DFT results

crystal, space group, case, method, fractional contribution of the wave-like channel to κ_ph at T = 300 K from the BTE using a machine-learning potential (MLP) [%], MLIP-BTE ratio of four-phonon to total scattering for heat-conducting modes at T = 300 K [%], phonon MFP at 50% of cumulative κ_L at 300 K from the Boltzmann transport equation with an MLIP [nm], MLIP lattice thermal conductivity in the a direction at 300 K from the phonon BTE [W/mK], "b-axis lattice thermal conductivity at 300 K (machine-learned interatomic potential, phonon BTE) [W/mK]", "κ_ph ∥ c (300 K, BTE, ML potential) [W/mK]"
Ca2Mn3O8, "C2/m, monoclinic", temperature: 300, "Boltzmann equation in PET-OMat, on a structure that the potential relaxed and DFT didn't", 2.35, 2.9, 47.2, 9.51, 15.14, 16.01
CsCu3O2, "P-3m1, trigonal", temperature: 300, "Boltzmann equation in PET-MAD, on a structure that the potential relaxed and DFT didn't", 9.66, 18.9, 3.7, 1.64, 1.64, 0.63